formula, case, theory, remark, defect-induced initial-state C 1s CLS of a single atom at 2.2 Å from the centre of the defect [eV], defect-induced initial-state Si 2p CLS of a single atom at 2.3 Å from the centre of the defect [eV], defect-induced initial-state C 1s CLS of a single atom at 2.5 Å from the centre of the defect [eV], defect-induced initial-state Si 2p CLS of a single atom at 2.5 Å from the centre of the defect [eV], defect-induced initial-state C 1s CLS of a single atom at 2.6 Å from the centre of the defect [eV], defect-induced initial-state C 1s CLS of a single atom at 2.7 Å from the centre of the defect [eV]
SiO2-covered 4H-SiC(1-100), "interstitial H (charge -1; 1.7 Å into the 4H-SiC from the interface; nearest its centre are H at 0.0 Å, C at 1.1 Å and Si at 2.0 Å) in a stack", PBEsol on HSE06 geometries, atoms' shifts narrowly missed their lab check; one small model of the interface, -0.52, -0.40, -0.51, -0.36, -0.52, -0.28